{"compound": "cubic F2 Hg1", "space_group": "Fm-3m", "system": "at 2.5 GPa", "method": "PBE+D3(BJ)", "electron effective mass [electron masses]": 0.28}
{"compound": "CaSrTi2O6", "space_group": "P4/mmm", "method": "GGA-PBE", "electron effective mass [electron masses]": 0.57}
{"compound": "tetragonal La1 Lu1 O6 Y2", "space_group": "I-42m", "method": "GGA-PBEsol", "electron effective mass [electron masses]": 1.02}
{"compound": "Hf3Si3N8", "space_group": "Pm", "method": "WC", "electron effective mass [electron masses]": 0.65}
{"compound": "tetragonal ordered Hf0.5Ti0.5O2", "space_group": "P4/nbm", "system": "-1.6% biaxial strain in the (001) plane", "method": "GGA-PBEsol", "remark": "doubtful", "electron effective mass [electron masses]": 1.51}
{"compound": "trigonal ordered GaSe0.75S0.25", "space_group": "P3m1", "method": "PBE+D3(BJ)", "electron effective mass [electron masses]": 0.14}
{"compound": "NbWReS6", "system": "sheet, +2.4% biaxial strain in its plane", "method": "GLLB-SC", "electron effective mass [electron masses]": 1.17}
{"compound": "I2 Te2 Y1", "system": "free-standing 2D crystal", "method": "r²SCAN", "remark": "doubtful", "electron effective mass [electron masses]": 3.46}
{"compound": "rhombohedral ordered Sc0.5Ga0.5N", "space_group": "R-3m", "system": "+1.5% uniaxial strain along [0001]", "method": "GGA-PBEsol", "electron effective mass [electron masses]": 0.50}
{"compound": "RbInSiO4", "space_group": "P63", "method": "r²SCAN", "electron effective mass [electron masses]": 0.48}
{"compound": "In3GaSe3S", "space_group": "P3m1", "method": "r²SCAN+D3(BJ)", "electron effective mass [electron masses]": 0.13}
{"compound": "monoclinic Hf3 N4 O6 Zr3", "space_group": "Cm", "system": "+2.25% shear strain between [001] and [100]", "method": "GGA-PBE", "electron effective mass [electron masses]": 1.07}